Calculated properties

PET-OMat-S (machine-learned potential) gives Al3BP4 (space group P-43m) a V/N of 18 Å³ per atom.

PBEsol predicts that MgZnHf2O6 (magnesium zinc hafnium oxide) (space group R3) has a V/N of 11 Å³ per atom.

PBE+D4 gives the neutral S self-interstitial in CdZnS2 (cadmium zinc sulfide) (space group P3m1) (32-atom host supercell, chemical potentials taken from the elemental phases) (remark: doubtful: it includes the strain energy of another functional's geometry) an energy of formation of 1.5 eV.

r2SCAN predicts that the (100) surface plane of TiNbO4 (titanium niobium oxide) (space group I-4m2) (5.9 Å thick) has an average DOS within approximately ±0.2 eV of the Fermi level of 0.206 states/eV per atom and a highest spin moment of any atom of 0.454 μ_B.

MACE-MPA-0 (machine-learned potential) predicts that substitutional Ge on the Si site in ThSiS (space group I4/mmm) (sublattice concentration 1/10) has an energy of substitution of -0.2 eV.

In the lab, In (I4/mmm) shows a work function of 4.1 eV (approximate). PBE predicts that an indium metal(001) slab (space group I4/mmm) (4.6 Å thick) has an electron work function of 3.9 eV.

When undoped Se (hexagonal, P3121) is measured, the band gap is 1.74 eV (300 K, direct). r²SCAN+D3(BJ) gives a neutral O interstitial in Se (space group P3121) (27-atom cell) a computed width of the largest electronic gap close to E_F of 0.591 eV and a computed energy of the lowest unoccupied state relative to the highest occupied state of 0.591 eV.

Measurements on Fe (Im-3m) find a mean surface energy of 2.1 J/m² (generally measured just below the melting point). PET-OMat-S (machine-learned potential) predicts that a bcc elemental iron(001) slab (space group Im-3m) (4.2 Å thick) has a γ_surf of 2.6 J/m2.

EAM (force field) predicts that L12 Au3Pt has a V/N of 17 Å³ per atom.

PBE predicts that a neutral H interstitial in Ti2Ge2SeS (space group P4mm) (24-atom cell) has a computed energy of the lowest unoccupied state relative to the highest occupied state of 0.000 eV.

In experiments on HfC (Fm-3m), the work function is 3.4 eV. PBE+SOC predicts that a rock-salt hafnium monocarbide(001) slab (space group Fm-3m) (18.6 Å thick) has an electron work function of 4.0 eV.

SCAN predicts that the neutral O vacancy (next to 1 Ge and 2 Si) in SnGeSi2O8 (space group Cmmm) (24-atom simulation cell) has a computed width of the largest electronic gap close to E_F of 3.066 eV and a computed energy of the lowest unoccupied state relative to the highest occupied state of 3.066 eV.